RPBE run on diffusion of the pair of substitutional Cl and a vacancy on Si sites along the coincidence interface of tetragonal WSi2(110) with Ti-terminated TiN(111), matched at 4:9 surface cells, rotated by 0.2°, TiN strained by 1.2% and 0.4% (remark: the same calculation in r2SCAN missed its lab check; an idealized interface) finished: energy of the defect at the boundary minus that of the same defect in bulk WSi2 = -2.21 eV
rev-vdW-DF2 on r2SCAN+rVV10 geometries run on vitreous Nb2O5, one Kr atom, diffusion bottleneck in a single cell, its center 1.54 Å from the closest atom of the guest-free glass, closest contact d(Kr–O) = 2.62 Å (remark: not checked against measurements; a learned potential made the glass; bonds of the glass change; the gas only turns or shifts at the saddle) finished: energy barrier for permeation from the gas phase to the highest saddle point on the most favourable path through the glass = 2.64 eV, energy barrier for diffusion along the easiest path through the glass (highest point minus lowest-energy site) = 2.66 eV
DFT (r2SCAN) run on C substituting for O, with H added, near the a-HfO2/a-In3GaZn2O8 interface, distance from interface 1 into the amorphous In3GaZn2O8: 0.5 Å (remark: one site in one model; shallow levels aren't counted; the passivant doesn't stay bonded at the defect; the defect moves or rebonds away from this site) finished: Fermi-level-independent charge state in the band gap of amorphous In3GaZn2O8 = 7 e
HSE06 ΔSCF on r2SCAN+rVV10 geometries run on clean (10-10) surface of wurtzite ZnO, F atom (in F5Mo; bonded to Mo, and to Zn of the surface; F-Mo 2.01 Å, F-surface Zn 1.94 Å) of reacted MoF6 (split into F5MoO (with O from the slab, on Zn) and F (on Zn)), surface concentration Γ = 0.75 nm⁻² (remark: not checked against measurements; other products may be lower) finished: EB(F 1s) − EB(F 1s, F bonded to Mo in MoF6 gas) = -2.33 eV
HSE06-D3(BJ)//r2SCAN+rVV10 run on Si(100)-(2×1), with one Cl on each dimer atom, etch step Cl2(g) → Cl (held as an anion, near the surface but with no covalent bond to it) + Cl (on the site's own Si and its neighbour Ge), with the surface's Si-Ge parted (the first reaction of Cl2 near the Si-Ge back bond of (*Ge)2(*GeCl)SiCl; Ge in place of three of the site's Si neighbours), 1.18 nm² cell (remark: r2SCAN+rVV10 missed its lab check on barriers; another bond may react more easily) finished: E(TS) − E(adsorbed reactants) = 0.77 eV, E(TS) − E(separated reactants) = 0.56 eV, reverse activation barrier = 0.47 eV, overall energy barrier (largest rise from any state to a later one) = 0.77 eV
hybrid DFT (HSE06) run on cubic GaAs, V_Ga-Si_As pair, spin magnetic moments of 0 and 1 μB in charge states 0 and -1, respectively (remark: it has rearranged away from the named sites; the same atoms are lower as another defect; one charge is never the lowest (negative U); one vibration describes it poorly; such barriers missed their lab check, and real ones can be far lower) finished: classical electron-capture energy barrier from the crossing of the configuration-coordinate curves, initial charge 0 = 0.06 eV
r2SCAN+rVV10 run on clean alpha-Al2O3 (0001), band of the C-H stretch of CH3 bonded to N (the higher in wavenumber of 2 such; 2 modes per cell) at the reacting site after the step SiMe2(NMe2)2 → SiMe2(NMe2)* + NMe2*, cell area 1.4 nm² (remark: other bonds also changed, which the equation doesn't show; the product may have lower forms) finished: mean length of the bonds involved in the stretch = 1.096 Å, longitudinal interatomic force constant (Cartesian IFC) of the bond = 28.9 eV/Å²
LAK on r2SCAN geometries run on In-Ga-O in the amorphous phase (In:Ga at. ratio 1:2), Ga atom (bonded to 4 O; 3.54 Å from the defect) at an O vacancy with one H 4.3 Å away (charge +1; as H on metal; the missing O was bonded to 1 In and 2 Ga; the metals nearest to the vacant site are Ga at 1.9 Å, In at 2.0 Å, Ga at 2.3 Å, In at 2.9 Å and Ga at 3.5 Å) (remark: such values missed their lab check; a learned potential made the glass) finished: gallium-71 quadrupolar coupling C_Q = 12.5 MHz
DFT (r2SCAN) run on In-Ga-O in the amorphous phase (In:Ga at. ratio 1:1), O atom (bonded to 2 In and 1 Ga; 3.37 Å from the defect) at interstitial H (charge +1; as a hydroxyl; nearest metals Ga at 2.4 Å, Ga at 2.4 Å, In at 2.8 Å, In at 2.9 Å and Ga at 3.0 Å) (remark: not checked against measurements; a learned potential made the glass; includes a lasting rearrangement of the glass; without the cell's charged background, about 0.2 eV higher per unit of positive charge; with the core hole its sign may differ) finished: O 1s BE shift (initial state only) vs. mean O BE of the defect-free film = -0.18 eV, initial-state O 1s core-level shift (CLS) from the same atom's binding energy in the pristine structure = 0.18 eV
hybrid DFT (HSE06) run on zinc-blende GaP, Ag_Ga, spin magnetic moments of 3 and 2 μB in charge states +1 and 0, respectively (remark: the spin is unsure; such energies were too low in their lab check) finished: vertical emission energy for radiative electron capture at charge state +1 = 2.09 eV, vertical valence-band-to-defect transition energy, initial charge +1 = 0.17 eV
RPBE on r2SCAN geometries run on VN [P-6m2], dissolved Re, rich limits set by the pure elements or spontaneous vacancies, ignoring other compounds (remark: not checked against measurements; this route is in doubt) finished: equilibrium interstitial diffusion activation energy Q in the V-rich limit, measured from its lowest-energy site = 11.26 eV, equilibrium interstitial diffusion activation energy Q in the N-rich limit, measured from its lowest-energy site = 13.21 eV
RPBE//rev-vdW-DF2 run on reaction MoCp2Cl2* → MoCp2Cl* + Cl* on Mo(110) (remark: this method puts whole depositions too far uphill; an adsorbate's ring lies on the surface, and has nearly left its metal) finished: energy change of the surface reaction, each species adsorbed on its own = -2.55 eV
r2SCAN+rVV10 run on slab model of the orthorhombic Pca21 HfO2 (100) surface (free-standing, 6 cation layers), polar axis c, bare 1×2 supercell (51 Å²), 1 Be_Hf and 1 V_O in the middle layers (remark: not checked against measurements; the doped film is only metastable) finished: average effective coordination number (ECN) of beryllium atoms = 3.9, average bond length d_avg at the Be site = 1.672 Å, average Bader charge on the beryllium atoms = 1.74 e, smallest separation between beryllium and a vacant oxygen site = 2.79 Å, average change in bond vectors far from the dopants = 0.15 Å
r2SCAN on r2SCAN+rVV10 geometries run on bare amorphous HfO2, Br atom (bonded to Hf of the surface) of reacted HBr (split into Br (on Hf) and H (on O)), coverage 0.84 per nm² (remark: one small patch, and a learned potential made the glass; other products may be lower) finished: ground-state partial charge on Br from Bader analysis = -0.64 e, Bader charge on Br in the core-hole state, including the charge of the hole = 0.10 e, Bader electron gain ΔN of the adsorbate in response to core ionization (overestimates the transferred charge) = 0.26
PBEsol on rescaled r2SCAN geometries run on cubic Cu [Fm-3m, no. 225], (111) cleavage through a layer of substitutional Sn on Cu sites, 1 Sn per 3 primitive in-plane unit cells (planar density 6.03 × 10¹⁴ cm⁻²), electrically neutral cell, fracture plane between layers initially 2.06 Å apart (remark: not checked against measurements) finished: relaxed W_sep (total for the two surfaces) = 1.908 J/m2
hybrid DFT (HSE06) run on Nb_Hf defect near the interface between amorphous HfO2 and the amorphous SiO2 beneath it, 0.2 Å deep in the a-HfO2 layer measured from interface 2, bonded to 7 O (remark: one site in one model) finished: M_tot (spin) for charge state -2 = 1 Bohr magnetons, shortest bond distance from the Nb atom, to a neighbouring O, charge state -2 = 2.012 Å, IAO charge of the Nb atom, charge state -2 = 1.09 e, Hirshfeld spin on the main spin-bearing atom, Nb, q = -2 = 0.86 Bohr magnetons